* electron-induced dipolar dissociation of gaseous CH3CF3 into F⁻ and CH3CF2⁺, parent molecule: 1,1,1-trifluoroethane: B2GP-PLYP-D3(BJ)//ωB97X-D3(BJ) (remark: not checked against measurements) thermochemical threshold Eth(0 K) 9.72 eV
* amorphous indium gallium zinc oxide with an atomic ratio of In:Ga:Zn = 5:1:6, Zn atom (bonded to 5 O; 3.81 Å from the defect) at an O vacancy (charge +2; the missing O was bonded to 4 In; nearest metals In at 1.7 Å, In at 2.1 Å, In at 2.3 Å, In at 2.5 Å and Zn at 3.2 Å): DFT (r2SCAN) (remark: not checked against measurements; a learned potential made the glass; includes a lasting rearrangement of the glass; without the cell's charged background, about 0.2 eV higher per unit of positive charge; with the core hole its sign may differ) initial-state zinc 1s core-electron binding energy minus its mean value in the film without defects -0.08 eV, initial-state chemical shift of the Zn 1s XPS binding energy from the same atom's defect-free value -0.13 eV